First-principles data

Within HSE06 ΔSCF on r2SCAN+rVV10 geometries, a C atom (in C5H10O2; bonded to 3 H and C; one of 3 alike) of reacted tBuCOOH (turned into C6H13O2 (with CH3 from the slab, on Si)) on amorphous SiO<sub>2</sub> with surface densities of 2.1 OSi(CH3)3 and 2.1 OH per nm² (adsorbed at an areal density of 0.69/nm²) (remark: its lab check passed, but had no case like this; one small patch, and a learned potential made the glass; the surface is metastable, as it has a lower form; other products may be lower) is found to have a BE(C 1s) relative to E<sub>vac</sub> of the surface prior to adsorption (single-line experimental calibration) of 289.35 eV.
Within PBEsol ΔSCF on r2SCAN+rVV10 geometries, a C atom (bonded to 2 O and C, and to O of the surface) of intact adsorbed acetic acid on hydroxyl-terminated alpha-Al<sub>2</sub>O<sub>3</sub>(1-102) with 4.1 terminal and 4.1 bridging OH groups per square nanometer (adsorbed at an areal density of 0.82/nm²) (remark: a bond of the surface opens) is found to have a BE(C 1s) relative to E<sub>vac</sub> of the surface prior to adsorption (single-line experimental calibration) of 294.45 eV.
A C atom (bonded to 2 C and N) of intact adsorbed aniline on hydroxylated monoclinic HfO<sub>2</sub> (001) facet with 7.6 μ-OH groups per nm² (adsorbed at an areal density of 0.95/nm²) was studied in HSE06 ΔSCF on r2SCAN+rVV10 geometries (remark: its lab check passed, but had no case like this), where its BE(C 1s) relative to E<sub>vac</sub> of the surface prior to adsorption (single-line experimental calibration) equals 291.21 eV.